triclinic Ag4Zn2Si2Se3S5 (P1, No. 1); DFT-PBEsol; average electronic part of the relative permittivity 7.337; direction-averaged n(0) 2.709
hexagonal Mg6Se5S (P-62m, No. 189); DFT (LDA); mh* (harmonic average over directions) 0.419 m_e
tetragonal LiO (P42/mnm, No. 136), uniaxially strained by +0.8% along [100]; PET-OMat-S (machine-learned potential); lowest optical phonon frequency at Γ (imaginary shown as negative) 159.5 cm^-1
CdRhNiIn (F-43m); DFT-r2SCAN; density of states N(E) averaged over approximately EF ± 0.2 eV 0.590 states/eV per atom; average band velocity magnitude at EF 4.673 10⁵ m/s
rhombohedral InSnTe (R-3m, No. 166); rVV10; second-order elastic constant C44 8.93 GPa; Poisson's ratio (Hill) 0.298
TaW7 (P4/mmm); DFT-PBEsol; shear modulus (VRH average) 148.4 GPa; Hill Young's modulus EH 383.9 GPa; second-order elastic constant C11 499.8 GPa; second-order elastic constant C12 234.9 GPa; second-order elastic constant C13 197.0 GPa; second-order elastic constant C33 527.6 GPa
AuLi (P213), on the lattice of AuZn; DFT-r2SCAN; ρ(300 K) 23.9 micro-ohm cm
trigonal In2GaN3 (P-3m1, No. 164), under an applied pressure of 20 GPa; GFN1-xTB (tight binding); volume 11.6 Å^3/atom